Calculated properties

transition-state theory on HSE06-D3(BJ)//r2SCAN+rVV10 gives the reaction Ru(C6H6)(chd·H)* + H2 → RuH(C6H6)(chd·H)* + H* (with that H on an atom that held the fragment) on methylated amorphous SiO2 (a model of SiOCH), with 2.8 Si-CH3 and 1.4 OH per nm², carrying the product of O-H* + Ru(C6H6)(chd) → O-Ru(C6H6)(chd·H)* (1.45 nm² cell, gas at 10 Pa) (remark: not checked against measurements; a lower path may exist; one patch of a glass that a learned potential made; the slab may have a lower form; with estimated vibrations) a log k (base 10, k in s⁻¹) for the surface reaction from the adsorbed state at 250 °C of -1.6.